{"compound": "RbTiIO6", "space_group": "P312, #149", "method": "r²SCAN + spin-orbit coupling", "valence spin splitting [meV]": 1, "conduction spin splitting [meV]": 0.00}
{"compound": "C30H20Cu4N2O16", "space_group": "P-1, #2", "method": "DFT-HSE06", "computed band gap [eV]": 3.42}